Calculated properties

1. Ba2BeN2 [I4/mmm], under uniaxial strain of -1.5% in the [100] direction: DD-RSH-CAM+SOC computed E_gap 2.1 eV
2. ScInN2 [R-3m], pressure: 9 GPa: PBEsol computed E_gap 1.9 eV
3. Hg4Se3S [Amm2]: MS2 computed E_gap 0.0 eV
4. Be5STe4 [R3m], +2% (10-10) biaxial strain: HSE06 computed E_gap 2.2 eV